First-principles data

β-LiPb; PBEsol; C44: 17.56 GPa; VRH Poisson's ratio: 0.339; polycrystalline P-wave velocity: 2.584 km s⁻¹; polycrystalline shear wave velocity: 1.276 km s⁻¹; θD from the mean sound velocity: 153.3 K
CuAlTi2O6 in R3, #146, ε_biax = +2.4% in the (0001) plane; r2SCAN (remark: doubtful); static εr: 31